MgCuAl$_{4}$O$_{8}$ (F$\bar{4}$3m) was studied in PBE, where its largest on-site spin moment equals 0.608 Bohr magnetons.
PbCdSnH$_{2}$ (P3m1) was studied in r2SCAN, where its computed energy band gap equals 0.5 eV.